| compound | symmetry | case | theory | remark | result | expt. |
|---|---|---|---|---|---|---|
| orthorhombic PbCdTe2 | Pmn2_1 | - | GLLB-SC | - | hole eff. mass (directional harmonic avg.) 0.314 m0 | - |
| GeSiO4 | I-4 | +2.4% biaxial strain in the (110) plane, other dimensions held | revTPSS | doubtful | hole eff. mass (directional harmonic avg.) 5.118 m0 | - |
| monoclinic In3AlB2N6 | Cm | in the Ga3AlB2N6 lattice | GGA-PBEsol | doubtful | hole eff. mass (directional harmonic avg.) 0.638 m0 | - |
| monoclinic Hf2TiGeO8 | P2 | uniaxial [001] strain of +1.5% | GGA-PBEsol | doubtful | hole eff. mass (directional harmonic avg.) 2.467 m0 | - |
| trigonal Sc2InBN4 | P3m1 | - | WC | - | hole eff. mass (directional harmonic avg.) 0.554 m0 | - |
| tetragonal SiGe5N8 | I-4 | - | GGA-PBEsol | doubtful | hole eff. mass (directional harmonic avg.) 1.410 m0 | - |
| monoclinic Ge3Si3N8 | C2 | under biaxial strain of +1% in the (010) plane | LDA | doubtful | hole eff. mass (directional harmonic avg.) 1.407 m0 | - |
| rhombohedral YGaO3 | R3c | - | PBE+U | - | hole eff. mass (directional harmonic avg.) 2.829 m0 | - |
| orthorhombic Sc2In2GaN5 | Imm2 | - | LDA | doubtful | hole eff. mass (directional harmonic avg.) 0.470 m0 | - |
| sphalerite (zinc(II) sulfide) | - | (001)-plane biaxial strain: +2.4%, cell clamped out of plane | GGA-PBE | - | hole eff. mass (directional harmonic avg.) 0.354 m0; strain energy 9.732 meV/atom; average in-plane stress (tensile positive) 3.275 GPa | unstrained ZnS (zincblende, F-43m): hole mass 0.59 m_e (300 K) |
| rhombohedral YLu2ScO6 | R3 | under biaxial strain of +1% in the (11-20) plane | LAK | doubtful | hole eff. mass (directional harmonic avg.) 1.261 m0 | - |
| Ge2Si3 | C2/m | +2% biaxial strain in the (001) plane | r²SCAN | - | hole eff. mass (directional harmonic avg.) 0.171 m0; strain energy 9.178 meV/atom; average in-plane stress (tensile positive) 3.501 GPa | - |
| trigonal GeC (germanium carbide) | P3m1 | - | r²SCAN+D3(BJ) | - | hole eff. mass (directional harmonic avg.) 0.441 m0 | - |
| LaYScAlO6 | R3 | - | GGA-PBE | doubtful | hole eff. mass (directional harmonic avg.) 1.064 m0 | - |
| SnSb2Te4 | - | nanosheet | GLLB-SC | - | hole eff. mass (directional harmonic avg.) 0.186 m0 | - |
| ScAl3N4 | Cm | +1% biaxial strain in the (100) plane | GLLB-SC | - | hole eff. mass (directional harmonic avg.) 2.546 m0 | - |
| orthorhombic CuBiSCl2 | Cmcm | - | optB88-vdW | doubtful | hole eff. mass (directional harmonic avg.) 1.255 m0 | - |
| calcite calcium carbonate | - | - | GGA-PBEsol | - | hole eff. mass (directional harmonic avg.) 2.505 m0 | - |
| CuAu-ordered GaAlAs2 | P-4m2 | (001)-plane biaxial strain: -1.5%, cell clamped out of plane | PBEsol+D3 | - | hole eff. mass (directional harmonic avg.) 0.146 m0 | - |
| orthorhombic GaAlS3 | Pmn2_1 | - | GGA-PBEsol | - | hole eff. mass (directional harmonic avg.) 1.130 m0 | - |
| tetragonal SnSi3Ge4 | P-4m2 | uniaxial [001] strain of +1.6% | GFN1-xTB (tight binding) | doubtful: the gap is so narrow that the bands may be inverted | hole eff. mass (directional harmonic avg.) 0.125 m0 | - |
| rhombohedral InAlCdO4 | R3m | - | r²SCAN+D3(BJ)-ATM | - | hole eff. mass (directional harmonic avg.) 2.728 m0 | - |
| trigonal SrBa2F6 | P-3m1 | strained +3.38% in shear between [0001] and [11-20] | r²SCAN | doubtful | hole eff. mass (directional harmonic avg.) 5.598 m0 | - |
| tetragonal HfSi5N8 | I-4 | - | LAK | doubtful | hole eff. mass (directional harmonic avg.) 1.997 m0 | - |